DFT results

Compound	Space group	System	Theory	Surface energy γ [J m⁻²]
Mo5Ga	P-3m1, no. 164	(11-20) surface	r2SCAN meta-GGA	2.5